| Crystal | Case | Functional | Remark | Reacting H–Cl bond distance at the saddle point [Å] | Reacting Mo–N bond distance at the saddle point [Å] | Reacting N–H bond distance at the saddle point [Å] | Reacting Mo–Cl bond distance at the saddle point [Å] |
|---|---|---|---|---|---|---|---|
| dehydrated amorphous SiO2 with 1.4 free OH groups per nm² and strained, exposed Si atoms | reaction [C6H5N]H* + MoO2Cl2 → [C6H5N]MoO2Cl* + HCl at a full inhibitor layer of aniline (bound by aniline → C6H6N* + H*; 1.4 per nm²), less one molecule per cell,, A = 1.45 nm² per cell | r2SCAN+rVV10 | one patch of a glass that a learned potential made; the slab has a lower form | 1.44 | 2.08 | 1.47 | 3.07 |